Computed values

We ran r2SCAN+D3(BJ)-ATM on HfSn2Te6 (space group R-3, no. 148) (2 GPa) and found that its cell volume per atom is 30.4 Å3/atom. We ran HISS on CaMnCr4Se8 (space group F-43m, no. 216) (-0.5% [111] uniaxial strain) and found that its cell volume per atom is 23.0 Å3/atom.